Computed values

[TASK] C interstitial near the nitrided SiO2/4H-SiC interface on the polar (0001) and (000-1) faces, 1.2 Å into the amorphous SiO2 from interface 1, the Si face, (0001), of 4H-SiC against nitrided SiO2, bonded to 1 C + 1 H at charge +2, bonded to 1 C + 1 H + 2 Si at charge -2 (remark: one site in one model; shallow levels aren't counted; the defect moves or rebonds away from this site): equilibrium defect charge at E_F − E_V = 0, referenced to the 4H-SiC valence band = 2 e, equilibrium charge state at E_F = E_C in 4H-SiC = -2 e